DFT results

Compound & Space group & Theory & Calculated electronic band gap [eV] \\
\hline
rhombohedral Cd2Hg3Se5 & R-3m & r2SCAN meta-GGA & 0.00 \\
tetragonal Ag3In & I4/mmm & mBEEF & 0.00 \\